DFT results

Crystal	System	Theory	Remark	log10 of the uptake rate on oxidised Mo over that on SiO2 at 150 °C	log10 of the uptake rate on oxidised Mo over that on SiO2 at 250 °C
native molybdenum oxide, modeled as amorphous MoO3 with 4.1 OH groups per nm², compared with amorphous SiO2 with 4.1 OH groups per nm²	initial uptake of tricarbonyl(trimethylenemethane)ruthenium after the inhibitor acetic acid (100 Pa; a full layer wherever it stays), partial pressure of the precursor: 10 Pa	transition-state theory on HSE06-D3(BJ)//r2SCAN+rVV10 (no better than guessing on published processes)	r2SCAN+rVV10 missed its lab check on sticking probabilities; first steps on ideal surfaces, not a film's selectivity; one patch of a glass that a learned potential made; the reference surface relaxed to a lower form; the slab has a lower form; this approach missed its lab check on selectivity; uptake on SiO2 may be too high; uptake on oxidised Mo is rough	2.8	2.5